Computed values

formula; space group; system; functional; result
Fe3Ni5; P2/m; -; EAM (force field); volume 11.1 Å³/atom
PtNi₂Cu₂Al₅; P3m1; -; SevenNet-l3i5 (machine-learned potential); bulk modulus 135 GPa
TiTaGeSi₃ (100); C2; slab thickness = 6.3 Å; MACE-MPA-0 (machine-learned potential); surface energy 1.76 J/m2
cubic perovskite CsCdF3; Pm-3m; O substituting for F, 16.7% O; SCAN; "net spin moment of the cell 1 μB; largest spin moment on one atom 0.791 μB"